Computed values

hybrid DFT (HSE06) gives a ruthenium dopant on a zirconium site in monoclinic zirconium oxide (P2<sub>1</sub>/c, #14) (charge -1, spin 1/2, about C1 symmetry, nucleus: Zr with 7 O at 2.05 to 2.27 Å, 3.17 Å from the atom with the most spin) (remark: hardly checked against measurements for such a metal; the isotropic part is numerically unsure by about 3 MHz; the isotropic part lacks core polarization) a smallest-magnitude principal value of the ⁹¹Zr hyperfine tensor of -10.8 MHz, an intermediate-magnitude principal value of the ⁹¹Zr hyperfine tensor of -11.7 MHz and a ⁹¹Zr principal hyperfine coupling constant of largest magnitude of -13.4 MHz.
hybrid DFT (HSE06) gives Ta on Hf's site next to Y on Hf's site in HfZrO4 (Pc) (polar orthorhombic phase, Hf and Zr in alternate (001) planes, charge +1, spin 1/2, about C1 symmetry, nucleus: Zr with 7 O at 2.04 to 2.26 Å, 3.13 Å from the atom with the most spin) (remark: a lower, rearranged state exists; the isotropic part is numerically unsure by about 3 MHz; the isotropic part lacks core polarization) a smallest-magnitude principal value of the ⁹¹Zr hyperfine tensor of 4.23 MHz, an intermediate-magnitude principal value of the ⁹¹Zr hyperfine tensor of 4.87 MHz and a ⁹¹Zr principal hyperfine coupling constant of largest magnitude of 5.36 MHz.